First-principles data

Q: What does HSE06 give for the beryllium–beryllium complex (BeB–BeB) in h-BN (at the measured lattice, charge +1, spin 3/2, about C1 symmetry, nucleus: B with 3 N at 1.43 to 1.45 Å, 1.43 Å from the atom with the most spin) (remark: in a test radical the isotropic part was over 25% off the all-electron value)?
A: The smallest-magnitude ¹¹B A-tensor principal component is -6.04 MHz, the intermediate-magnitude principal value of the ¹¹B hyperfine tensor is -9.68 MHz, the principal ¹¹B hyperfine coupling constant with the largest absolute value is -10.7 MHz and the part of the ¹¹B hyperfine constant a_iso due to core-electron spin polarization is 0.81 MHz.